Calculated properties

We ran r2SCAN on Re on the Si site (ReSi) in quartz (SiO2) (space group P3_221, No. 154) (total spin moment of 4 μB in the -1 charge state and 3 μB in the -2 charge state, with a metastable structure in the -1 charge state) (remark: a lower electronic state was found; one vibration describes it poorly; such barriers missed their lab check, and real ones can be far lower) and found that its classical capture barrier from the configuration-coordinate curves (electron capture at charge -1) is 0.84 eV.

When C on the O site (CO) in monoclinic HfO2 (at the O site with 3 Hf neighbors (average distance 2.08 Å), spin moment 1 μB in the +5 charge state and 0 μB in the +4 charge state) is calculated with HSE06 (remark: it has rearranged away from the named sites; one charge is never the lowest (negative U); one vibration describes it poorly; the host also self-traps holes; such barriers missed their lab check, and real ones can be far lower), the classical capture barrier from the configuration-coordinate curves (hole capture at charge +4) is 0.71 eV.

When Cr on the Si site (CrSi) in beta-Si3N4 (space group P6_3/m, No. 176) (spin-polarized, total moment 3 μB at charge state -1 and 4 μB at charge state -2) is calculated with DD-r2SCAN (remark: such barriers missed their lab check, and real ones can be far lower), the classical capture barrier from the configuration-coordinate curves (electron capture at charge -1) is 0.83 eV and the Marcus capture barrier (electron capture at charge -1) is 0.68 eV.

We ran HISS on interstitial Mo (Mo(i)) in 4H-SiC (spin-polarized, total moment 1 μB at charge state +1 and 0 μB at charge state 0) (remark: from an extrapolated curve; such barriers missed their lab check, and real ones can be far lower) and found that its classical capture barrier from the configuration-coordinate curves (hole capture at charge 0) is 2.22 eV.

When Ga on the N site (GaN) in alpha-GaN (spin-polarized, total moment 2 μB at charge state +2 and 3 μB at charge state +1) is calculated with DD-r2SCAN (remark: the carrier changes its orbital on the way; from an extrapolated curve; such barriers missed their lab check, and real ones can be far lower), the classical capture barrier from the configuration-coordinate curves (hole capture at charge +1) is 0.21 eV.

We ran DD-r2SCAN on a vacancy–Li defect pair (V(Si)–Li(i)) in diamond cubic Si (spin-polarized, total moment 3 μB at charge state 0 and 2 μB at charge state -1) (remark: the spin is unsure; the carrier changes its orbital on the way; from an extrapolated curve; such barriers missed their lab check, and real ones can be far lower) and found that its classical capture barrier from the configuration-coordinate curves (electron capture at charge 0) is 0.10 eV and its classical capture barrier from the configuration-coordinate curves (hole capture at charge -1) is 1.06 eV.